DFT results

* S1 Se7 Si2 Sn2 (P1): DFT-PBE enthalpy of mixing ΔH$_{mix}$ from the C2 end members Sn$_{4}$SSe$_{7}$ and Si$_{4}$SSe$_{7}$ -15.60 meV/atom